Simulation summary

baddeleyite titanium(IV) oxide; DFT (PBE); density 4.436 g/cm³; average nearest-neighbor distance 1.915 angstrom; a-axis length 4.854 angstrom; cell length b 4.909 angstrom; unit-cell edge length c 5.099 angstrom; β (conventional cell) 100.2 deg [experimental value: density = 4.72 g/cm³ (akaogiite)]
TaKO2S (space group P4mm, #99); DFT (PBE); density 5.003 g/cm³; average nearest-neighbor distance 2.207 angstrom; a-axis length 3.840 angstrom; unit-cell edge length c 6.394 angstrom; mean bond length between the Ta site and its 5 nearest neighbours 2.037 angstrom
SnSiC2 (space group P-6m2); rev-vdW-DF2; density 4.004 g/cm³; average nearest-neighbor distance 1.955 angstrom; a-axis length 3.386 angstrom; unit-cell edge length c 7.136 angstrom; mean bond length between the Sn site and its 3 nearest neighbours 1.955 angstrom
TiVSSe3 (space group P3m1, #156); rev-vdW-DF2; density 5.104 g/cm³; average nearest-neighbor distance 2.477 angstrom; a-axis length 3.405 angstrom; unit-cell edge length c 11.92 angstrom; mean bond length between the Ti site and its 6 nearest neighbours 2.534 angstrom
GaNi4La (space group P-6m2, #187); DFT (PBEsol); density 8.470 g/cm³; average nearest-neighbor distance 2.500 angstrom; a-axis length 5.115 angstrom; unit-cell edge length c 3.837 angstrom; mean bond length between the Ga site and its 6 nearest neighbours 2.439 angstrom
HfCrTiN3 (space group P3m1); DFT (PBEsol) (remark: not the ground state); density 9.158 g/cm³; average nearest-neighbor distance 2.107 angstrom; a-axis length 3.065 angstrom; unit-cell edge length c 7.139 angstrom; mean bond length between the Cr site and its 6 nearest neighbours 2.074 angstrom
AlInP2 (space group P-4m2, #115); DFT (PBEsol); density 3.719 g/cm³; average nearest-neighbor distance 2.420 angstrom; a-axis length 4.007 angstrom; unit-cell edge length c 5.666 angstrom; mean bond length between the In site and its 4 nearest neighbours 2.527 angstrom
CdZnTe2 (space group Pmn21); DFT (PBE); density 5.478 g/cm³; average nearest-neighbor distance 2.724 angstrom; a-axis length 4.506 angstrom; cell length b 7.873 angstrom; unit-cell edge length c 7.399 angstrom; mean bond length between the Te site and its 4 nearest neighbours 2.776 angstrom
Rb2MoPAs (space group Immm); DFT (PBEsol); density 4.367 g/cm³; average nearest-neighbor distance 2.759 angstrom; a-axis length 4.720 angstrom; cell length b 4.892 angstrom; unit-cell edge length c 12.28 angstrom; mean bond length between the Mo site and its 4 nearest neighbours 2.403 angstrom
cadmium(II) selenide (space group Cmcm, #63); rev-vdW-DF2; density 6.339 g/cm³; average nearest-neighbor distance 2.764 angstrom; a-axis length 3.915 angstrom; cell length b 12.92 angstrom; unit-cell edge length c 3.965 angstrom; mean bond length between the Cd site and its 5 nearest neighbours 2.809 angstrom [experimental value: CdSe (hexagonal, P63mc): density = 5.672 g/cm³ (single crystal)]
NbRuO4 (space group Cmmm, #65); DFT (PBEsol); density 6.471 g/cm³; a-axis length 6.497 angstrom; cell length b 6.595 angstrom; unit-cell edge length c 3.090 angstrom
Cr4CaCoO8 (space group F-43m, #216); r2SCAN meta-GGA (remark: not the ground state); density 4.643 g/cm³; average nearest-neighbor distance 2.000 angstrom; a-axis length 8.537 angstrom; mean bond length between the Ca site and its 4 nearest neighbours 2.136 angstrom
platinum ditelluride (space group P-3m1, #164); rev-vdW-DF2; density 9.933 g/cm³; average nearest-neighbor distance 2.721 angstrom; a-axis length 4.071 angstrom; unit-cell edge length c 5.244 angstrom; mean bond length between the Pt site and its 6 nearest neighbours 2.721 angstrom [experimental value: density = 10.16 g/cm³ (moncheite), a = 4.026, c = 5.221 Å (Cd(OH)2 type, 293 K, X-ray powder diffraction)]
magnesium titanium trioxide (space group P4mm, #99); PBE+D3(BJ); density 3.203 g/cm³; average nearest-neighbor distance 1.881 angstrom; a-axis length 3.700 angstrom; unit-cell edge length c 4.551 angstrom; mean bond length between the Ti site and its 5 nearest neighbours 1.907 angstrom [experimental value: MgTiO3 (hexagonal, R-3): density = 4 g/cm³ (approximate)]
aluminum orthotantalate (space group Cmmm, #65); DFT (PBEsol); density 7.269 g/cm³; average nearest-neighbor distance 1.942 angstrom; a-axis length 6.390 angstrom; cell length b 6.517 angstrom; unit-cell edge length c 2.983 angstrom; mean bond length between the Al site and its 6 nearest neighbours 1.935 angstrom [experimental value: AlTaO4 (alumotantite, Pbcn): density = 7.47 g/cm³]
cadmium gallium oxide spinel, -1% (001) biaxial strain; DFT (PBEsol); density 6.554 g/cm³; average nearest-neighbor distance 2.023 angstrom; shortest Ga–neighbor distance in the first coordination shell 2.005 angstrom; longest Ga–neighbour distance in the first coordination sphere 2.028 angstrom; strain component in the direction normal to (001) 1.538 % [experimental value: unstrained CdGa2O4 (spinel, Fd-3m): density = 6.62 g/cm³ (X-ray density)]